[r2SCAN shifted to the HSE06 gap] Re2LiRbO8 (space group C2/m): onset of direct absorption at 1 per μm = 5.75 eV, calculated onset above band gap = 0.01 eV, onset of direct absorption at 10 per μm = 5.81 eV, direct absorption at 589 nm = 0.00 per μm, efficiency of an ideal solar cell 0.5 μm thick by direct absorption = 0.0 %
[r2SCAN shifted to the HSE06 gap] Sr2CdO2Cl2 (space group C2/m): onset of direct absorption at 1 per μm = 5.08 eV, calculated onset above band gap = 0.33 eV, onset of direct absorption at 10 per μm = 5.86 eV, direct absorption at 589 nm = 0.00 per μm, efficiency of an ideal solar cell 0.5 μm thick by direct absorption = 0.0 %
[r2SCAN+U shifted to the HSE06 gap] FeNiBaF7 (space group Cc): onset of direct absorption at 1 per μm = 3.63 eV, calculated onset above band gap = 0.03 eV, onset of direct absorption at 10 per μm = 5.79 eV, direct absorption at 589 nm = 0.00 per μm, efficiency of an ideal solar cell 0.5 μm thick by direct absorption = 0.6 %
[r2SCAN shifted to the HSE06 gap] CaB2S4 (space group Cccm): onset of direct absorption at 1 per μm = 4.61 eV, calculated onset above band gap = 1.35 eV, onset of direct absorption at 10 per μm = 5.01 eV, direct absorption at 589 nm = 0.00 per μm, efficiency of an ideal solar cell 0.5 μm thick by direct absorption = 0.0 %
[r2SCAN+U shifted to the HSE06 gap] Mn2NiO4 (space group Fdd2): onset of direct absorption at 1 per μm = 2.95 eV, calculated onset above band gap = 0.08 eV, onset of direct absorption at 10 per μm = 4.13 eV, direct absorption at 589 nm = 0.00 per μm, efficiency of an ideal solar cell 0.5 μm thick by direct absorption = 4.9 %
[r2SCAN+U shifted to the HSE06 gap] CoPuO6H2 (space group P-1): onset of direct absorption at 1 per μm = 2.78 eV, calculated onset above band gap = 0.13 eV, onset of direct absorption at 10 per μm = 2.83 eV, direct absorption at 589 nm = 0.00 per μm, efficiency of an ideal solar cell 0.5 μm thick by direct absorption = 6.9 %
[r2SCAN shifted to the HSE06 gap] MnCaOS (space group Pnma): onset of direct absorption at 1 per μm = 3.78 eV, calculated onset above band gap = 0.06 eV, onset of direct absorption at 10 per μm = 4.00 eV, direct absorption at 589 nm = 0.00 per μm, efficiency of an ideal solar cell 0.5 μm thick by direct absorption = 0.3 %
[r2SCAN shifted to the HSE06 gap] BeAc2BaS5 (space group I4/mcm): onset of direct absorption at 1 per μm = 3.47 eV, calculated onset above band gap = 0.33 eV, onset of direct absorption at 10 per μm = 4.12 eV, direct absorption at 589 nm = 0.00 per μm, efficiency of an ideal solar cell 0.5 μm thick by direct absorption = 1.5 %
[r2SCAN+rVV10 shifted to the HSE06 gap] LiGaN4H8 (space group P21): onset of direct absorption at 1 per μm = 4.67 eV, calculated onset above band gap = 0.07 eV, onset of direct absorption at 10 per μm = 6.15 eV, direct absorption at 589 nm = 0.00 per μm, efficiency of an ideal solar cell 0.5 μm thick by direct absorption = 0.0 %
[r2SCAN+U shifted to the HSE06 gap] Tutton salt Rb2Co(SeO4)2·6H2O: onset of direct absorption at 1 per μm = 6.09 eV, calculated onset above band gap = 1.44 eV, onset of direct absorption at 10 per μm = 6.96 eV, direct absorption at 589 nm = 0.00 per μm, efficiency of an ideal solar cell 0.5 μm thick by direct absorption = 0.0 %
[r2SCAN+U+rVV10 shifted to the HSE06 gap] Mn(H2PO4)2·4H2O (space group P-1): onset of direct absorption at 1 per μm = 6.98 eV, calculated onset above band gap = 1.49 eV, onset of direct absorption at 10 per μm = 8.77 eV, direct absorption at 589 nm = 0.00 per μm, efficiency of an ideal solar cell 0.5 μm thick by direct absorption = 0.0 %
[r2SCAN shifted to the HSE06 gap] Li5H4F (space group R-3m): onset of direct absorption at 1 per μm = 4.71 eV, calculated onset above band gap = 0.00 eV, onset of direct absorption at 10 per μm = 4.76 eV, direct absorption at 589 nm = 0.00 per μm, efficiency of an ideal solar cell 0.5 μm thick by direct absorption = 0.0 %
[r2SCAN+rVV10 shifted to the HSE06 gap] Li2FrI3 (space group P-4m2): onset of direct absorption at 1 per μm = 4.94 eV, calculated onset above band gap = 0.04 eV, onset of direct absorption at 10 per μm = 5.76 eV, direct absorption at 589 nm = 0.00 per μm, efficiency of an ideal solar cell 0.5 μm thick by direct absorption = 0.0 %
[r2SCAN+rVV10 shifted to the HSE06 gap] C8H2O4Br4 (space group C2/m): onset of direct absorption at 1 per μm = 4.54 eV, calculated onset above band gap = 0.14 eV, onset of direct absorption at 10 per μm = 4.58 eV, direct absorption at 589 nm = 0.00 per μm, efficiency of an ideal solar cell 0.5 μm thick by direct absorption = 0.0 %
[r2SCAN shifted to the HSE06 gap] LaCmO2Cl2 (space group P4mm): onset of direct absorption at 1 per μm = 5.86 eV, calculated onset above band gap = 0.24 eV, onset of direct absorption at 10 per μm = 5.95 eV, direct absorption at 589 nm = 0.00 per μm, efficiency of an ideal solar cell 0.5 μm thick by direct absorption = 0.0 %
[r2SCAN shifted to the HSE06 gap] SnLi2Na4O5 (space group I4mm): onset of direct absorption at 1 per μm = 4.46 eV, calculated onset above band gap = 0.44 eV, onset of direct absorption at 10 per μm = 4.78 eV, direct absorption at 589 nm = 0.00 per μm, efficiency of an ideal solar cell 0.5 μm thick by direct absorption = 0.0 %
[r2SCAN+U shifted to the HSE06 gap] Ba3Ce2(CO3)5F2 (space group C2/m): onset of direct absorption at 1 per μm = 6.55 eV, calculated onset above band gap = 1.84 eV, onset of direct absorption at 10 per μm = 8.59 eV, direct absorption at 589 nm = 0.00 per μm, efficiency of an ideal solar cell 0.5 μm thick by direct absorption = 0.0 %
[r2SCAN+U shifted to the HSE06 gap] Cr3CsO8 (space group Pnma): onset of direct absorption at 1 per μm = 3.11 eV, calculated onset above band gap = 0.00 eV, onset of direct absorption at 10 per μm = 3.40 eV, direct absorption at 589 nm = 0.00 per μm, efficiency of an ideal solar cell 0.5 μm thick by direct absorption = 3.4 %
[r2SCAN shifted to the HSE06 gap] chalcopyrite AlAgS2: onset of direct absorption at 1 per μm = 3.34 eV, calculated onset above band gap = 0.19 eV, onset of direct absorption at 10 per μm = 4.55 eV, direct absorption at 589 nm = 0.00 per μm, efficiency of an ideal solar cell 0.5 μm thick by direct absorption = 2.2 %
[r2SCAN shifted to the HSE06 gap] K3Cm(PO4)2 (space group P21/m): onset of direct absorption at 1 per μm = 6.86 eV, calculated onset above band gap = 0.16 eV, onset of direct absorption at 10 per μm = 8.16 eV, direct absorption at 589 nm = 0.00 per μm, efficiency of an ideal solar cell 0.5 μm thick by direct absorption = 0.0 %
[r2SCAN+rVV10 shifted to the HSE06 gap] GeClF3 (space group P21): onset of direct absorption at 1 per μm = 6.34 eV, calculated onset above band gap = 0.05 eV, onset of direct absorption at 10 per μm = 7.65 eV, direct absorption at 589 nm = 0.00 per μm, efficiency of an ideal solar cell 0.5 μm thick by direct absorption = 0.0 %
[r2SCAN shifted to the HSE06 gap] HfSc3Na3O8 (space group R-3m): onset of direct absorption at 1 per μm = 6.33 eV, calculated onset above band gap = 0.56 eV, onset of direct absorption at 10 per μm = 6.54 eV, direct absorption at 589 nm = 0.00 per μm, efficiency of an ideal solar cell 0.5 μm thick by direct absorption = 0.0 %
[r2SCAN+rVV10 shifted to the HSE06 gap] C7H10AgClN2O4 (space group P-1): onset of direct absorption at 1 per μm = 4.13 eV, calculated onset above band gap = 0.08 eV, onset of direct absorption at 10 per μm = 5.51 eV, direct absorption at 589 nm = 0.00 per μm, efficiency of an ideal solar cell 0.5 μm thick by direct absorption = 0.0 %
[r2SCAN+rVV10 shifted to the HSE06 gap] Na2Mg(SO3)2·2H2O (space group P-1): onset of direct absorption at 1 per μm = 6.67 eV, calculated onset above band gap = 0.03 eV, onset of direct absorption at 10 per μm = 6.97 eV, direct absorption at 589 nm = 0.00 per μm, efficiency of an ideal solar cell 0.5 μm thick by direct absorption = 0.0 %